Calculated properties

We ran DFT-r2SCAN on ordered Ba0.5Sr0.5LaI5 [C2, no. 5] and found that its mean electronic relative permittivity is 4.697 and its long-wavelength refractive index (mean over directions) is 2.167.

When CdZrO3 [Pnma] is calculated with DFT (LDA) (remark: doubtful), the hole mass (harmonic mean over directions) is 4.348 m_e.

When GaAl2P2As [I-4m2] is calculated with DFT-PBEsol, the bulk modulus is 81 GPa.

When BSb [P4_2/mnm, no. 136] is calculated with GW (G0W0 from HSE06), the calculated band gap is 1.11 eV.

When Co4CuNi [F-43m, no. 216] is calculated with r2SCAN+rVV10, the magnetic moment is 1.38 μB per atom.

When AlMnRh2 [Fm-3m, no. 225] is calculated with PET-OMat-S (machine-learned potential), the volume is 13.6 Å³ per atom.

When AsB4N3 [P3m1, no. 156] (+2.4% biaxial strain in the (0001) plane, other dimensions held) is calculated with DFT-PBEsol, the density of states within about 0.2 eV of the Fermi level is 0.174 states/eV per atom, the energy relative to the unstrained cell is 9.578 meV/atom and the mean in-plane stress, positive in tension is 9.751 GPa.

When Cs2Rb2TlBr5 [C2] is calculated with DFT-HSE06, the transverse speed of sound in a polycrystal is 1.222 km/s and the elastic Debye temperature is 114.3 K.

When Ni3Si [Pm-3m, no. 221] (-1% uniaxial strain along [110]) is calculated with DFT-PBEsol (remark: without LO-TO splitting), the highest zone-center phonon is 344 cm⁻¹.

When HfPdPtZn [I-4m2, no. 119] is calculated with r2SCAN+rVV10, the density of states within about 0.2 eV of the Fermi level is 0.270 states/eV per atom and the mean Fermi velocity is 2.996 10⁵ m/s.

When Cl6Cs2InK [R-3, no. 148] is calculated with PET-OMAD-S (machine-learned potential) (remark: doubtful: the cell is unstable against strain in DFT), the elastic constant C11 is 21.36 GPa, the elastic constant C12 is 19.83 GPa, the elastic constant C13 is 13.55 GPa, the elastic constant C33 is 22.52 GPa and the elastic constant C44 is -0.61 GPa.

When AlCu2Mn [Fm-3m, no. 225] (on the lattice of MnNi2Al) is calculated with vdW-DF-C09, the magnetic moment is 0.82 μB per atom. As measured, unstrained AlCu2Mn (Fm-3m) has a saturation moment per atom of 1.02 μB (0 K).

We ran DFT-PBEsol on ordered Ba0.8Ca0.2Te [I4/mmm, no. 139] (on the lattice of Sr4CaTe5) and found that its lowest optical phonon at the zone centre (negative if imaginary) is 21.93 cm⁻¹.

When FeGe2LaMn [I-4m2, no. 119] (on the lattice of LaMnFeSi2) is calculated with HSE03, the density of states within about 0.2 eV of the Fermi level is 0.324 states/eV per atom, the spin polarisation near the Fermi level is -43.04 % and the largest spin moment on one atom is 4.056 μB.

When ilmenite-type GeMgO3 (-1.5% biaxial strain in the (10-10) plane) is calculated with rigid-ion Morse (force field), the energy relative to the unstrained cell is 5.082 meV/atom and the mean in-plane stress, positive in tension is -5.631 GPa.

We ran rVV10 on ordered SbSeBr0.25Cl0.75 [P3m1, no. 156] and found that its volume is 29.2 Å³ per atom.

When ordered Ba0.5Sr0.5Si2 [Immm, no. 71] is calculated with DFT-PBEsol, the longitudinal speed of sound in a polycrystal is 4.785 km/s, the transverse speed of sound in a polycrystal is 2.660 km/s and the elastic Debye temperature is 308.2 K.

When AuCaGaLa [F-43m, no. 216] is calculated with HSEsol, the elastic constant C44 is 34.80 GPa, the Poisson's ratio (Hill average) is 0.317, the longitudinal speed of sound in a polycrystal is 3.545 km/s, the transverse speed of sound in a polycrystal is 1.835 km/s and the elastic Debye temperature is 209.1 K.

When Cu4PtTa [F-43m, no. 216] is calculated with r2SCAN+rVV10, the density of states within about 0.2 eV of the Fermi level is 0.514 states/eV per atom.

When Ba2CuIr [R3m, no. 160] (at 1 GPa) is calculated with DFT-r2SCAN (remark: without LO-TO splitting), the highest zone-center phonon is 194 cm⁻¹.

When PtCoO2 [R-3m] (+2.4% biaxial strain in the (0001) plane, other dimensions held) is calculated with DFT-PBEsol, the mean Fermi velocity is 6.252 10⁵ m/s, the energy relative to the unstrained cell is 18.60 meV/atom and the mean in-plane stress, positive in tension is 11.63 GPa.

We ran SCAN on ordered WSi0.5Ge1.5 [C2, no. 5] (on the lattice of Ti2SiGe3) and found that its calculated band gap is 0.00 eV.

When Ge2In3Sb3Sn [R3, no. 146] is calculated with DFT-HSE06, the formation energy is 0.07 eV per atom.

When Pr2Mn4Si3Ge [Amm2] is calculated with DFT-PBEsol, the calculated band gap is 0.00 eV.

We ran r2SCAN+SOC on IrAg7 [Fm-3m] (+3% biaxial strain in the (001) plane, other dimensions held) and found that its density of states within about 0.2 eV of the Fermi level is 0.415 states/eV per atom, its energy relative to the unstrained cell is 22.44 meV/atom and its mean in-plane stress, positive in tension is 6.582 GPa.

We ran DFT-PBEsol on LaO8V2Y [I-4m2, no. 119] and found that its transverse speed of sound in a polycrystal is 3.038 km/s and its elastic Debye temperature is 421.6 K.

We ran SevenNet-0 (machine-learned potential) on SrMgO2 [P3121] (remark: without LO-TO splitting) and found that its highest zone-center phonon is 611 cm⁻¹.

We ran r2SCAN+rVV10 on Mo2Se2Te4W [P3m1, no. 156] (+2% biaxial strain in the (0001) plane) and found that its strain normal to the (0001) plane is -0.848 %.

We ran DFT-PBEsol on Ba3RhO6 [C2/m] (remark: not the ground state) and found that its density of states within about 0.2 eV of the Fermi level is 0.349 states/eV per atom, its spin polarisation near the Fermi level is 47.59 % and its largest spin moment on one atom is 1.281 μB.

We ran PET-OMAD-S (machine-learned potential) on Ge3Si2Sn [P3m1, no. 156] and found that its formation energy is 0.07 eV per atom.

When RhV [Pm-3m, no. 221] is calculated with DFT-HSE06 (remark: doubtful: the cell is unstable against strain in DFT), the longitudinal speed of sound in a polycrystal is 5.751 km/s, the transverse speed of sound in a polycrystal is 3.082 km/s and the elastic Debye temperature is 423.8 K.

We ran N12-SX on ordered Mg0.75Zn0.25O [Pm-3m, no. 221] and found that its calculated smallest direct gap is 5.546 eV.